Computed values

Co3Pt2Mn (space group P4/mmm, No. 123) by PBEsol (remark: doubtful) => electronic density of states near the Fermi level (within about 0.2 eV) 1.149 states/eV per atom
InGa3Al2As6 (space group P3m1, No. 156), -0.5% biaxial strain in the (11-20) plane by r²SCAN+rVV10 => calculated energy gap 0.7 eV
ZrSSe (space group P3m1, No. 156) by optB88-vdW => softest optical mode frequency at q = 0 (negative if unstable) 110.2 cm-1
MoWS4, nanosheet by PBE => E_vac − E_VBM 5.8 eV
TiScO3 (space group R3c, No. 161) by SevenNet-l3i5 (machine-learned potential) => softest optical mode frequency at q = 0 (negative if unstable) 165.0 cm-1
TaB2 (space group P6_3/mmc, No. 194) by r2SCAN => density 11.49 g cm⁻³, mean NN distance 1.955 angstrom, lattice parameter along the a axis 3.045 angstrom, c lattice constant 14.59 angstrom, average Ta-site bond length (10 nearest neighbors) 2.414 angstrom; vs experiment: TaB2 (hexagonal, P6/mmm): density 12.54 g/cm³ (theoretical density)
PbGeC2 (space group P-4m2) by HSE06+D3(BJ) => calculated energy gap 1.3 eV
Co5Cu3 (space group Fmm2, No. 42), -1.5% biaxial strain in the (010) plane by PBEsol => lattice parameter along the a axis 4.854 angstrom, b-axis length 8.214 angstrom, c lattice constant 8.450 angstrom, density 9.568 g cm⁻³, mean NN distance 2.424 angstrom, shortest Cu nearest-neighbour distance 2.416 angstrom
AgCoVO4 (space group Pnma) by PBE+U => lattice parameter along the a axis 9.544 angstrom, b-axis length 6.788 angstrom, c lattice constant 5.366 angstrom
LaSc4Al2N7 (space group I4mm, No. 107) by PBE => V/N 12 Å^3/atom
TaMo3S8 (space group P-6m2, No. 187), +4.5% biaxial strain in the (0001) plane, other dimensions held by PBE+D3(BJ) => electronic density of states near the Fermi level (within about 0.4 eV) 0.195 states/eV per atom, energy relative to the unstrained structure 56.56 meV atom⁻¹, mean in-plane normal stress in the tension-positive convention 10.65 GPa
Ag5CuSn2 (space group Pm, No. 6) by LDA (remark: doubtful: the k-mesh, or the interpolation on it, may be too coarse) => electronic density of states near the Fermi level (within about 0.2 eV) 0.278 states/eV per atom
TaVO4 (space group P2/m, No. 10) by PET-OMat-S (machine-learned potential) (remark: not the ground state) => V/N 12 Å^3/atom
HfZrO4 (space group Pc, No. 7), at 4 GPa by r2SCAN => conduction-band effective mass 1.40 m₀
V2CrTa3C6 (space group C2/m) by PBEsol => electronic density of states near the Fermi level (within about 0.4 eV) 0.469 states/eV per atom, spin polarisation in the vicinity of the Fermi level 12.00 %, largest atomic spin magnetic moment 1.388 Bohr magnetons
PbHf3Se8 (space group Cmmm, No. 65) by PBEsol (remark: without LO-TO splitting) => maximum zone-center phonon frequency (no LO-TO splitting) 237 cm-1